1. Gd2W3O12 (Pbcn): DFT (r2SCAN) average Bader volume of Gd 15.2 Å3, average Bader volume of W 12.2 Å3, average Bader volume of O 19.9 Å3
2. hexagonal tantalum(IV) sulfide (P6_3/mmc, No. 194): r2SCAN+rVV10 average Bader volume of Ta 12.6 Å3, average Bader volume of S 25.7 Å3
3. tetragonal La2Rh3AuSb4 (P-4m2, No. 115): DFT (r2SCAN) average Bader volume of La 22.9 Å3, average Bader volume of Rh 21.2 Å3, average Bader volume of Au 23.3 Å3, average Bader volume of Sb 22.9 Å3
4. monoclinic Y7Fe4C9 (C2/m, No. 12): DFT (r2SCAN) average Bader volume of Y 15.4 Å3, average Bader volume of Fe 15.8 Å3, average Bader volume of C 14.1 Å3
5. tetragonal NH4CsBr2 (I4_1/amd, No. 141): DFT (r2SCAN) average Bader volume of Cs 40.9 Å3, average Bader volume of N 16.4 Å3, average Bader volume of H 3.6 Å3, average Bader volume of Br 49.0 Å3
6. tetragonal Co4Ge5 (P-4c2, No. 116): DFT (r2SCAN) average Bader volume of Co 12.0 Å3, average Bader volume of Ge 15.1 Å3
7. MoNi4Rh (C2/m): DFT (r2SCAN) average Bader volume of Mo 12.9 Å3, average Bader volume of Ni 10.9 Å3, average Bader volume of Rh 14.5 Å3
8. tetragonal NiAu2Sn2 (I4_1/amd, No. 141): DFT (r2SCAN) average Bader volume of Ni 12.7 Å3, average Bader volume of Au 22.1 Å3, average Bader volume of Sn 19.6 Å3
9. Hf3SiC (Cmcm): DFT (r2SCAN) average Bader volume of Hf 14.8 Å3, average Bader volume of Si 23.6 Å3, average Bader volume of C 14.0 Å3
10. ZnS2O7 (P-1): DFT (r2SCAN) average Bader volume of Zn 8.5 Å3, average Bader volume of S 3.7 Å3, average Bader volume of O 15.4 Å3
11. tetragonal LiAmCl4 (I4_1/a, No. 88): DFT (r2SCAN) average Bader volume of Li 3.8 Å3, average Bader volume of Am 19.2 Å3, average Bader volume of Cl 29.6 Å3
12. type K europium disilicate: DFT (r2SCAN) average Bader volume of Eu 14.9 Å3, average Bader volume of Si 2.8 Å3, average Bader volume of O 13.9 Å3